| compound | method | remark | result |
|---|---|---|---|
| step c-[CH(SiH2)CHCHCHCH](ad) → c-[CH(SiH)CHCHCHCH](ad) + H(ad) on the Si-terminated (112) facet of tetragonal-phase MoSi2 | rev-vdW-DF2 | the saddle has no imaginary mode on a rigid slab | stretched Si-H bond length in the TS geometry (bond breaking) 2.22 Å; q_Bader(ads) at the TS -1.48 e; zero-point energy correction to the forward activation energy -0.03 eV |
| SiHF3* → SiF3* + H* on the Si-terminated Mo3Si(110) surface | rev-vdW-DF2 | - | stretched Si-H bond length in the TS geometry (bond breaking) 2.08 Å; ν‡ (magnitude of the imaginary frequency, fixed slab) 294 cm-1; q_Bader(ads) at the TS -0.62 e; zero-point energy correction to the forward activation energy -0.05 eV |